Computed values

| Compound | Case | Method | Density of states within about 0.4 eV of the Fermi level [states/eV per atom] |
|---|---|---|---|
| 6R-TaS₂ | point defect Pb_Ta (site 2 of 2), 1 in every 8 substituted | OFR2 | 0.431 |